First-principles data

At the PBEsol + non-self-consistent spin-orbit coupling on rescaled r2SCAN geometries level, a free-standing (110) nanofilm (thickness 0.67 nm) of W (No. 229) (3-atomic-layer film with current flowing along [1-1-1] at 300 K) (remark: not checked against measurements) shows a ballistic conductance per unit width G/W of 11.8 G₀/nm, a G_ballistic/A of 1.37 ×10¹⁵ S/m², a specific ballistic conductance (G/A) divided by its bulk value of 1.57 and a conductivity ratio σ/σ_bulk assuming equal, constant relaxation times of 1.10.